Simulation summary

AuSbTe [C2/c], temperature: 600 by a constant relaxation time in r²SCAN with spin-orbit coupling → S (undoped, T = 600 K) -47 μV/K